At the PBEsol level, RhPdNiAl (space group F-43m) shows a mean density of states in a window of roughly ±0.2 eV centred on E$_F$ of 1.209 states/eV per atom, an average v$_F$ of 1.574 10⁵ m/s, a degree of spin polarisation around E$_F$ of -60.83 %, an isotropic shear modulus μ (Hill approximation) of 59.36 GPa, an E$_{Hill}$ of 162.6 GPa and a c$_{11}$ of 231.3 GPa.